Calculated properties

Crystal	Space group	System	Functional	Remark	Result
Ag6Y2Ca	P6/mmm, hexagonal	(10-10)-oriented surface, thickness t = 7.0 Å	r²SCAN	-	surface energy γ 1.07 J/m²
ordered LiCdP0.5Sb0.5	R3m, rhombohedral	Cd_i^{×}, 24-site supercell	MS1	-	calculated energy gap between occupied and unoccupied states 0.000 eV
CrInBF6	P1, triclinic	-	r²SCAN	-	highest spin magnetic moment among all atomic sites 3.669 μB; median optical transition energy 6.838 eV
Al8W3	-	slab cut parallel to the (100) plane, ~13 Å thick ({320} of the parent tetragonal lattice), outermost Al replaced by Co	r²SCAN	doubtful: the cell isn't fully relaxed	mean density of states in a window of roughly ±0.2 eV centred on EF 0.247 states/eV per atom; spin polarisation in the vicinity of the Fermi level -2.82 %; highest spin magnetic moment among all atomic sites 1.774 μB
ZnPd6La2	P-3m1, trigonal	-	r²SCAN	-	calculated band-gap energy 0.00 eV
In4Se3S2	C2/m, monoclinic	-	LDA	-	mean density of states in a window of roughly ±0.4 eV centred on EF 0.245 states/eV per atom
tetragonal YC2	I4/mmm	Nb substituting for Y, 1 in 8	r²SCAN+D3(BJ)	-	substitution energy 2.76 eV
Pb3GeO8	P2	-	MACE-MPA-0 (machine-learned potential)	-	K0 127 GPa
beta-FeSi2	-	Co_Si (site 1 of 2), sublattice concentration 1/16	r²SCAN+rVV10	-	total spin magnetic moment of the cell 5 μB; highest spin magnetic moment among all atomic sites 1.800 μB
PtRhMnMg	F-43m, cubic	-	GGA-PBEsol	without LO-TO splitting	highest Γ-point phonon frequency 321 cm⁻¹
SnCo2Zr2	Cmmm, orthorhombic	(110)-oriented surface, thickness t = 11.2 Å	GGA-PBEsol	-	surface energy γ 1.95 J/m²
VBaAsO6	P312, trigonal	As_i^{×}, 27-site supercell	GGA-PBEsol	-	calculated energy gap between occupied and unoccupied states 0.457 eV